First-principles data

Calculations on Mg2MnAu9 (space group #123) with DFT-r2SCAN yield a magnetization M of 0.00 μB/atom. With DFT-r2SCAN, we obtain for TaCr (space group #194) a magnetization M of 0.01 μB/atom.